Computed values

| Crystal | System | Functional | Remark | Result |
|---|---|---|---|---|
| gallium mononitride | gold replacing gallium, charge -1, spin 1/2, about C3v symmetry, nucleus: N with 4 Ga at 1.96 Å, 3.2 Å from the atom with the most spin | DD-PBE0 on HSE06 geometries | - | isotropic ¹⁴N hyperfine coupling a 8.72 MHz; axial ¹⁴N hyperfine coupling b (A∥ = a + 2b) 0.76 MHz; quadrupole coupling eQVzz/h of ¹⁴N 0.11 MHz; net spin on the atom (in its Voronoi cell) 0.020 electrons |
| aluminium nitride | germanium replacing aluminum complexed with a nitrogen self-interstitial, charge +1, spin 1/2, about Cs symmetry, nucleus: N with 4 Al at 1.85 to 1.91 Å, 3.64 Å from the atom with the most spin, mean of 2 alike | r²SCAN on HSE06 geometries | in a test radical the isotropic part was over 25% off the all-electron value | isotropic ¹⁴N hyperfine coupling a 4.51 MHz; axial ¹⁴N hyperfine coupling b (A∥ = a + 2b) 1.71 MHz |
| cubic boron nitride | nickel replacing boron, charge +1, spin 1, about Cs symmetry, nucleus: N with 3 B at 1.53 to 1.57 Å and 1 Ni at 1.77 Å, 1.77 Å from the atom with the most spin, mean of 2 alike | PBEsol on HSE06 geometries | - | isotropic ¹⁴N hyperfine coupling a 4.41 MHz; axial ¹⁴N hyperfine coupling b (A∥ = a + 2b) 5.29 MHz; quadrupole coupling eQVzz/h of ¹⁴N 0.86 MHz; net spin on the atom (in its Voronoi cell) 0.197 electrons |